Task: estimate the r²SCAN result for a single oxygen vacancy with an added SH unit near the amorphous Al₂O₃/amorphous InGaZnO₄ heterointerface (0.2 Å deep in a-InGaZnO₄, measured from interface 1) (remark: one site in one model; shallow levels aren't counted; the passivant doesn't stay bonded at the defect; a more oxidized form may be more stable).
Answer: stable defect charge at EF − EV = 0, with EV that of a-InGaZnO₄ 5 e

Task: estimate the r²SCAN result for a single oxygen vacancy with an added SH unit near the amorphous SiO₂/amorphous InGaZnO₄ heterointerface (1.3 Å deep in a-InGaZnO₄, measured from interface 1) (remark: one site in one model; shallow levels aren't counted; the passivant doesn't stay bonded at the defect; includes a wider rearrangement of the stack).
Answer: stable defect charge at EF − EV = 0, with EV that of a-InGaZnO₄ 5 e and stable charge state at the CBM of amorphous InGaZnO₄ 1 e